Calculated properties

When IrFe<sub>2</sub>Pt (space group P4/mmm) is calculated with DFT (PBEsol), the volume is 13.1 Å³ per atom.
We ran r²SCAN+D3(BJ) on Al<sub>4</sub>N<sub>3</sub>As (space group P3m1) (remark: doubtful: the cell may not be fully relaxed) and found that its volume is 19.2 Å³ per atom.